Calculated properties

Task: estimate the GGA-PBEsol result for tetragonal ordered Zn0.8Cd0.2S in I-4m2, No. 119.
Answer: formation enthalpy -0.77 eV atom⁻¹

Q: What does GGA-PBEsol give for W3Mo3B2P2 in Amm2?
A: The formation enthalpy is -0.30 eV atom⁻¹.

Task: estimate the PET-OMAD-S (machine-learned potential) result for hexagonal Ag2CuLiSe2 in P-6m2, No. 187.
Answer: formation enthalpy -0.25 eV atom⁻¹

Task: estimate the LDA result for monoclinic ordered In0.625Ga0.375Te in C2, No. 5 (remark: doubtful: it includes the strain energy of another functional's geometry).
Answer: formation enthalpy -0.21 eV atom⁻¹

Q: What does MACE-MPA-0 (machine-learned potential) give for monoclinic AsBiGaIn in Cm, No. 8?
A: The formation enthalpy is -0.09 eV atom⁻¹.

Q: What does GGA-PBEsol give for orthorhombic InMo2Te8Zr2 in Imm2, No. 44 (remark: doubtful: it includes the strain energy of another functional's geometry)?
A: The formation enthalpy is -0.47 eV atom⁻¹.

Task: estimate the LDA result for Ga2Al2N3P in Pm.
Answer: formation enthalpy -0.86 eV atom⁻¹

Q: What does r²SCAN give for baddeleyite-type hafnium oxide (remark: doubtful: it includes the strain energy of another functional's geometry)?
A: The formation enthalpy is -3.80 eV atom⁻¹.
As measured, HfO2 (P21/c) has a formation enthalpy of -1113 kJ/mol (monoclinic, 298 K).

Task: estimate the optB86b-vdW result for BaSrTi2O6 in Pmm2 (remark: doubtful: it includes the strain energy of another functional's geometry).
Answer: formation enthalpy -3.39 eV atom⁻¹

Q: What does GGA-PBE give for orthorhombic Si4VW in Amm2, No. 38?
A: The formation enthalpy is -0.13 eV atom⁻¹.

Q: What does LDA give for tetragonal CdS2Sn in P4mm, No. 99 (remark: doubtful: it includes the strain energy of another functional's geometry)?
A: The formation enthalpy is -0.31 eV atom⁻¹.

Task: estimate the LAK result for tetragonal sodium lanthanum titanate in P4/mmm, No. 123 (remark: doubtful: it includes the strain energy of another functional's geometry).
Answer: formation enthalpy -3.41 eV atom⁻¹

Q: What does PBE+D4 give for orthorhombic Ga2O5Si in Pnma, No. 62?
A: The formation enthalpy is -2.19 eV atom⁻¹.

Task: estimate the r²SCAN result for trigonal C3Ta2Zr in P-3m1, No. 164 (remark: doubtful: it includes the strain energy of another functional's geometry).
Answer: formation enthalpy -0.87 eV atom⁻¹

Q: What does GGA-PBEsol give for Co2Ni2GeSi3 in Pm?
A: The formation enthalpy is -0.55 eV atom⁻¹.

Task: estimate the MS2 result for rock-salt SiC in Fm-3m (remark: doubtful: it includes the strain energy of another functional's geometry).
Answer: formation enthalpy 0.59 eV atom⁻¹
In the lab, SiC (phase not stated) shows a formation enthalpy of -65.3 kJ/mol, or -0.338 eV/atom (298 K, marked uncertain).

Q: What does MACE-MPA-0 (machine-learned potential) give for rhombohedral Al2CoCu in R3m, No. 160?
A: The formation enthalpy is -0.02 eV atom⁻¹.

Task: estimate the PET-OMat-S (machine-learned potential) result for tetragonal CaCdCu4S8Sn2 in P-42m, No. 111.
Answer: formation enthalpy -0.57 eV atom⁻¹

Q: What does PET-OMat-S (machine-learned potential) give for monoclinic C2La4N5 in C2/m, No. 12?
A: The formation enthalpy is -1.10 eV atom⁻¹.

Task: estimate the GGA-PBEsol result for tetragonal Cl6CsRbS in P42/mmc, No. 131.
Answer: formation enthalpy -1.13 eV atom⁻¹

Task: estimate the LDA result for Ge2BiGa3Se8 in C222.
Answer: formation enthalpy -0.25 eV atom⁻¹

Q: What does r²SCAN give for hexagonal GeLaRu3Si in P6/mmm, No. 191 (remark: doubtful: it includes the strain energy of another functional's geometry)?
A: The formation enthalpy is -0.57 eV atom⁻¹.

Task: estimate the GGA-PBE result for monoclinic LaPPb2S6 in C2/m, No. 12.
Answer: formation enthalpy -0.58 eV atom⁻¹

Task: estimate the GGA-PBE result for L12 Fe3Pt in Pm-3m, No. 221 (remark: doubtful: it includes the strain energy of another functional's geometry).
Answer: formation enthalpy -0.04 eV atom⁻¹

Task: estimate the GGA-PBEsol result for orthorhombic As2Cu3I2Ta in Imm2, No. 44.
Answer: formation enthalpy 0.10 eV atom⁻¹

Q: What does GGA-PBE give for Ti5Ni15B in P4/mmm?
A: The formation enthalpy is -0.38 eV atom⁻¹.

Task: estimate the revTPSS result for tetragonal AgAsBr6Cs2 in P4/mmm, No. 123 (remark: doubtful: it includes the strain energy of another functional's geometry).
Answer: formation enthalpy -1.05 eV atom⁻¹

Q: What does GGA-PBEsol give for hexagonal Co3Ge2SiTa3 in P-6, No. 174?
A: The formation enthalpy is -0.50 eV atom⁻¹.

Task: estimate the LDA result for CuPd2AuSn2 in P-3m1 (remark: doubtful: it includes the strain energy of another functional's geometry).
Answer: formation enthalpy -0.23 eV atom⁻¹

Task: estimate the r²SCAN result for hexagonal Cu4GeIn in P-6m2, No. 187 (remark: doubtful: it includes the strain energy of another functional's geometry).
Answer: formation enthalpy 0.15 eV atom⁻¹

Q: What does GGA-PBE give for monoclinic HfIrSi4Ti2 in Pm, No. 6?
A: The formation enthalpy is -0.62 eV atom⁻¹.

Q: What does GGA-PBEsol give for cubic tetranickel nitride in P-43m, No. 215?
A: The formation enthalpy is 0.15 eV atom⁻¹.